Computed values

We ran revPBE on hcp Rh (space group #194) (uniaxial [0001] strain of -1%) (remark: doubtful) and found that its average electron speed at the Fermi level is 3.611 10⁵ m/s.
When Mn2SeTe (space group R3m) is calculated with PBE+D2 (remark: not the ground state), the average electron speed at the Fermi level is 1.668 10⁵ m/s and the largest single-site spin moment (m_max) is 4.297 μ_B.
When cubic CaTl3 (space group #221) is calculated with PBEsol (remark: doubtful), the average electron speed at the Fermi level is 9.033 10⁵ m/s.
When rhombohedral AuGaTe2 (space group #160) is calculated with PBE (remark: doubtful), the average electron speed at the Fermi level is 4.359 10⁵ m/s.